Formula; Symmetry; Functional; Remark; ΔH_mix relative to BeSe (F-43m) and BeTe (F-43m) [meV atom⁻¹]
Be2TeSe; Cm; DFT (PBEsol); doubtful: it includes the strain energy of another functional's geometry; 23.30